formula & space group & functional & result \\
\hline
TlZnGaO4 & R3m, #160 & r²SCAN & field gradient Vzz (Tl) 11.5 ×10²¹ V/m²; field gradient's asymmetry (Tl) 0.00; field gradient Vzz (Zn) -0.141 ×10²¹ V/m²; field gradient's asymmetry (Zn) 0.00; quadrupole coupling size (Zn) 0.417 MHz; highest NQR line (Zn) 0.125 MHz \\
Ba2YCu2InO7 & P4/mmm, #123 & r2SCAN+U & field gradient Vzz (Cu) -5.27 ×10²¹ V/m²; field gradient's asymmetry (Cu) 0.00; quadrupole coupling size (Cu) 28.0 MHz; highest NQR line (Cu) 14.0 MHz; field gradient Vzz (In) -34.4 ×10²¹ V/m²; field gradient's asymmetry (In) 0.00 \\
Na2PbV2O7 & R32, #155 & r²SCAN & field gradient Vzz (V) 1.26 ×10²¹ V/m²; field gradient's asymmetry (V) 0.00; quadrupole coupling size (V) 1.58 MHz; highest NQR line (V) 0.339 MHz \\
La4Ni2Sn5 & C2/m & r²SCAN & field gradient Vzz (Ni) -1.90 ×10²¹ V/m²; field gradient's asymmetry (Ni) 0.57; quadrupole coupling size (Ni) 7.45 MHz; highest NQR line (Ni) 3.92 MHz \\
MgAl2Te2Se2 & C2 & r2SCAN+rVV10 & field gradient Vzz (Mg) -0.66 ×10²¹ V/m²; field gradient's asymmetry (Mg) 0.59; quadrupole coupling size (Mg) 3.19 MHz; highest NQR line (Mg) 0.905 MHz; field gradient Vzz (Te) -22.0 ×10²¹ V/m²; field gradient's asymmetry (Te) 0.86 \\
CuMg30TiO32 & P4/mmm, #123 & r2SCAN+U & field gradient Vzz (Cu) 4.29 ×10²¹ V/m²; field gradient's asymmetry (Cu) 0.00; quadrupole coupling size (Cu) 22.8 MHz; highest NQR line (Cu) 11.4 MHz; field gradient Vzz (Ti) 1.35 ×10²¹ V/m²; field gradient's asymmetry (Ti) 0.00 \\
PdCu2 & I4/mmm & r²SCAN & field gradient Vzz (Pd) 1.69 ×10²¹ V/m²; field gradient's asymmetry (Pd) 0.00; quadrupole coupling size (Pd) 27.0 MHz; highest NQR line (Pd) 8.10 MHz; field gradient Vzz (Cu) -0.49 ×10²¹ V/m²; field gradient's asymmetry (Cu) 0.00 \\
Zn2PtBr8 & C2/m, #12 & r2SCAN+rVV10 & field gradient Vzz (Zn) -4.18 ×10²¹ V/m²; field gradient's asymmetry (Zn) 0.76; quadrupole coupling size (Zn) 12.3 MHz; highest NQR line (Zn) 3.39 MHz \\